When a Sr substitutional on Hf neighboring an Y substitutional on Hf in monoclinic hafnium oxide (P2_1/c, no. 14) is calculated with HSE06 (remark: the host may rearrange around Sr_Hf–Y_Hf(-1); the host may rearrange around Sr_Hf(0)), the pair binding energy for Sr(Hf)× + Y(Hf)′ → (Sr(Hf)–Y(Hf))′ (positive if bound) is 0.45 eV.